* monoclinic hafnium dioxide in #14, tungsten in an interstitial position, overall spin moment 0 μB when the defect charge is +6, 1 μB when it is +5: r2SCAN (remark: an unsure charge correction; the host also self-traps holes; such barriers missed their lab check, and real ones can be far lower) Eb,p (classical, CC diagram, q = +5 before capture) 0.07 eV, Marcus hole-capture barrier, q = +5 0.07 eV
* amorphous silicon oxycarbide with 9% C and no H (modelled as Si42C10O64), reaction Si-C + CH3OH → Si-OCH3 + H-C of one molecule with one Si-C bond, at one 1.95 Å bond picked as typical, with the attacked Si bonded to 2 O and 2 C, and the leaving C to 4 Si at angles of 96°, 103° and 127° to the bond: transition-state theory on r2SCAN+rVV10 (remark: not checked against measurements; the glass is a bond-switching model; may be several orders of magnitude too high; no tunnelling or back reaction) log10 of the first-order rate constant in s⁻¹ at 25 °C for a molecule adjacent to the bond -29.2, log10 of the number of reactions per bond per second at 25 °C when equilibrated with the gas at 1 bar -29.2
* reaction Zr(CH3O)(MeCp)2(CH3)* → Zr(MeCp)2(CH3)* + CH3O* on Al-terminated D023-ZrAl3(110): rev-vdW-DF2 (remark: this method missed its lab check; the barrier may be too low, as DFT didn't follow the whole path) activation energy (Ea) relative to the adsorbed reactant state 0.91 eV, saddle-point energy with respect to the gaseous reactant -0.40 eV
* V2N in P-31m, dissolved Ca, rich limits set by the pure elements or spontaneous vacancies, ignoring other compounds: RPBE on r2SCAN geometries (remark: the same calculation in r2SCAN missed its lab check) equilibrium activation energy Q for diffusion via V vacancies in the V-rich limit, measured from its lowest-energy site 4.56 eV, equilibrium Ea for V-vacancy-assisted diffusion from the ground-state site, N-rich 3.29 eV
* atomic O on the Mo/Si-terminated tetragonal MoSi2(110) surface, most favorable site of the most weakly adsorbed atom at a surface coverage of 9.3 O atoms per nm² (5 per supercell), the rest left on the surface: rev-vdW-DF2 lowest of the three vibrational frequencies of O (host atoms fixed) 420 cm-1, intermediate frequency among the three frozen-host vibrational modes of the oxygen atom 474 cm-1, ν_max(O) (highest of 3 modes, fixed host) 602 cm-1
* reaction CH* → C* + H* on Al/Cu-terminated θ-CuAl2(101): optB88-vdW//rev-vdW-DF2 (remark: the same calculation in rev-vdW-DF2 missed its lab check) activation energy (Ea) relative to the adsorbed reactant state 1.31 eV
* reaction Ni(EtCp)2* → Ni(cyclo[C(CHCH3)CHCHCHCH])(EtCp)* + H* on Al-terminated NiAl(100): optB88-vdW//rev-vdW-DF2 (remark: the same calculation in rev-vdW-DF2 missed its lab check) activation energy (Ea) relative to the adsorbed reactant state 0.88 eV, saddle-point energy with respect to the gaseous reactant -1.52 eV
* extra iridium atom in a low-density model of amorphous SiO₂, most stable site in each amorphous cell, cell-averaged: r2SCAN+rVV10 on r2SCAN geometries (remark: not checked against measurements; the glass is a bond-switching model) (2+/+) defect level above the top of the valence band 1.02 eV, (+/0) defect level above the top of the valence band 2.03 eV, (0/-) defect level above the top of the valence band 4.47 eV
* the gas-phase protolysis Al(CH3CH(CH3)O)(CH3)Cl + HCl → Al(CH3CH(CH3)O)Cl2 + CH4: transition-state theory with Eckart tunneling on PBE0-D3(BJ)//ωB97X-D3(BJ) (remark: the same calculation in ωB97M-V missed its lab check on rates) log10 of the high-pressure-limit rate constant (cm³ molecule⁻¹ s⁻¹) at 100 °C -14.2, log10 of the high-pressure-limit rate constant (cm³ molecule⁻¹ s⁻¹) at 200 °C -14.0, log10 of the high-pressure-limit rate constant (cm³ molecule⁻¹ s⁻¹) at 300 °C -13.9, log10 of the high-pressure-limit rate constant (cm³ molecule⁻¹ s⁻¹) at 400 °C -13.8
* reaction ScCp3* → Sc(cyclo[CCHCHCHCH])Cp2* + H* on Al/Sc-terminated Al3Sc(111) precovered with 2.5 CH3CH(CH2)CH3 per nm², A = 2.03 nm²: harmonic transition-state theory on r2SCAN+rVV10//rev-vdW-DF2 (remark: the same calculation in rev-vdW-DF2 missed its lab check on clean surfaces' barriers; may be too fast, as any rise to the separated fragments isn't counted) log10 of the forward rate constant in s⁻¹ at 200 °C 8.3, log10 of the forward rate constant in s⁻¹ at 300 °C 9.0, log10 of the forward rate constant in s⁻¹ at 400 °C 9.5
* BN in F-43m, C on B's site next to C on B's site, charge -1, spin 1/2, about C1 symmetry, nucleus: B with 4 N at 1.53 to 1.56 Å, 2.5 Å from the atom with the most spin: HSE06 (remark: this charge is never the stable one) N↑ − N↓ in the atom's Voronoi cell 0.013 electrons, s contribution to the site's PAW-sphere spin magnetisation 0.003 electrons, integrated p spin density inside the atomic PAW sphere 0.008 electrons
* gaseous TaF5(NH3), name: amminepentafluorotantalum: G0W0@ωB97X-D3(BJ)//ωB97X-D3(BJ) (remark: not checked against measurements) binding energy of occupied level 13, counted from the highest, with levels of like energy grouped 36.6 eV
* NH2NH adsorbed on Mo(110) precovered with 12.5 CO per nm², 1.12 nm² cell: rev-vdW-DF2 (remark: this method missed its lab check on clean surfaces) formation energy w.r.t. NH₃(g) + H₂(g) 0.09 eV, adsorption energy difference from the bare surface (positive if weaker) 0.47 eV
* amorphous multicomponent oxide with In, Ga and Zn cations in a mole ratio of 4:1:1, O atom (bonded to 5 In; 3.30 Å from the defect) at interstitial H (charge +1; as a hydroxyl; nearest metals Ga at 2.6 Å, In at 2.6 Å, In at 2.8 Å, In at 3.0 Å and In at 3.3 Å): r2SCAN (remark: not checked against measurements; a learned potential made the glass; the structure isn't a minimum in HSE06; includes a lasting rearrangement of the glass; without the cell's charged background, about 0.2 eV higher per unit of positive charge; with the core hole its sign may differ) initial-state O 1s core-level binding energy shift relative to the O average in the defect-free film 0.33 eV, initial-state oxygen 1s core-electron binding energy minus that of the same atom without the defect 0.19 eV
* lone Bi adatom on otherwise adsorbate-free α-Al₂O₃(0001): transition-state theory on r2SCAN+rVV10 (remark: this method missed its lab check on barriers) surface-diffusion hop rate per path, lowest-barrier direction, 25 °C 57000 s⁻¹, surface-diffusion hop rate per path, lowest-barrier direction, 100 °C 1.7e+06 s⁻¹, surface-diffusion hop rate per path, lowest-barrier direction, 250 °C 7.7e+07 s⁻¹, surface-diffusion hop rate per path, lowest-barrier direction, 400 °C 6.5e+08 s⁻¹
* the reaction Si3H8* → SiH3SiH2SiH2* + H* on Ru/Si-terminated CsCl-type RuSi(110) precovered with 7.2 Cl per nm², 0.97 nm² cell: rev-vdW-DF2 (remark: not checked against measurements; the surface itself rearranges; the layer rearranges into a higher form than its reference, and a lower one may exist; it may split as it lands) ΔE_rxn (species adsorbed separately) 0.93 eV
* insertion RhH(CO)₄(g) + SiCl₂(g) → Rh(SiHCl₂)(CO)₄(g): ωB97X-D3(BJ) activation entropy at 298 K and 1 bar relative to the separated reactants on the singlet surface -168.3 J/(mol K), zero-point energy correction to the activation enthalpy from separated reactants (singlet pathway) -1.2 kJ mol⁻¹
* gas-phase dissociative ionization e⁻ + ZrCl3(NMe2) → ZrCl2(NMe2) + Cl⁺ + 2 e⁻: CCSD(T)//ωB97X-D3(BJ) (remark: not checked against measurements) 0 K thermochemical limit for the reaction 17.90 eV
* Si₀.₅Ge₀.₅(100)(2×1) surface with one chlorine atom bonded to each end of every dimer, O atom (bonded to Ru, and to Si of the surface; one of 2 alike) of intact adsorbed RuO4, surface concentration Γ = 0.82 nm⁻²: PBEsol ΔSCF on r2SCAN+rVV10 geometries (remark: not checked against measurements; one random arrangement of the alloy; at best metastable, as a reacted form is lower; a bond of the surface opens; less sure, as electrons probably drifted into a level that the hole pulls down) O 1s binding energy minus that of O bonded to Ru in gaseous RuO₄ -2.73 eV
* a regular O atom (as a self-trapping site) near the interface of amorphous HfO2 on amorphous In3GaZn2O8, 1.3 Å into the amorphous In3GaZn2O8 from interface 1, at a site bonded to 1 Hf + 2 In: HSE06 (remark: one site in one model; the glass itself may hold the carrier; this method missed its lab check) +2/0 CTL referenced to the VBM of amorphous In₃GaZn₂O₈ 0.17 eV, separation between the amorphous In₃GaZn₂O₈ conduction-band edge and the +2/0 trap level, EC − Et 2.09 eV, +2/0 CTL referenced to the VBM of amorphous HfO₂ 0.53 eV, separation between the amorphous HfO₂ conduction-band edge and the +2/0 trap level, EC − Et 5.02 eV
* an O vacancy near the interface of Al2O3/SiO2 on Si(001), 2.2 Å into the amorphous SiO2 from interface 3, the second interface of SiO2 with Al2O3, at a site bonded to 1 Al + 1 Si: HSE06 (remark: one site in one model; one charge is only metastable; this method missed its lab check; includes rebonding) 1D configuration coordinate offset ΔQ, charge states +2/0 13.7 amu^½ Å
* clean Al(111), ordered monolayer of the alcohol C12H26O (R-OH → RO* + ½ H2, R = dodecyl), 1-molecule cell, 3.63 molecules/nm²: optB88-vdW on rev-vdW-DF2 geometries (remark: this kind of calculation missed its lab check; such changes were mostly too negative; noisy by about 0.05 eV; a thicker slab binds a little more weakly) change in work function after coating (Δφ) -1.36 eV
* otherwise bare Ge(001)-(2×1), reaction Ga(CH3)2* → GaCH3* + CH3* (decomposition of an adsorbed fragment; the group's CH3 moves to a surface Ge atom that is three or more bonds from its site, and its Ga atom bonds to a surface Ge atom that is two bonds from its site) at the two atoms of one dimer (Ge-Ga(CH3)2 and Ge-CH3), surface supercell of 2.56 nm²: r2SCAN+rVV10 C-Ge internuclear distance across the new bond in the optimized product structure 1.98 Å, Ga-Ge internuclear distance across the new bond in the optimized product structure 2.53 Å
* heavily Mg-doped InAlP₂ (P-4m2) with 6.25% substitution on the In sublattice (6.8×10²⁰ cm⁻³), atomically ordered alloy, neutral dopants on a regular lattice, r2SCAN cell of the dopant-free crystal, SOC off: HSE06 on r2SCAN geometries (remark: not checked against measurements) number of valence-band holes per acceptor 1, theoretical host Eg without dopants 2.267 eV